First-principles data

LAK on r2SCAN geometries predicts that an In atom (neighbours O at 2.07, 2.09, 2.15, 2.16 and 2.25 Å; nearest metal Ga at 2.98 Å; 2.73 Å from the defect) at an O vacancy holding two H (charge +1; as two H on metals; the missing O was bonded to 1 In and 3 Zn; nearest metals Zn at 1.8 Å, In at 2.0 Å, Zn at 2.1 Å, Zn at 3.0 Å and Zn at 3.1 Å) in reduced-density amorphous InGaZnO4 (ρ = 4.75 g cm⁻³) (remark: a learned potential made the glass; the structure isn't a minimum in HSE06; this form is never the stable one in HSE06) has a s-orbital spin population in the atom's PAW sphere of -0.002 electrons, a np↑ − np↓ within the atomic PAW sphere of -0.002 electrons and an on-site d spin population (PAW sphere) of 0.001 electrons.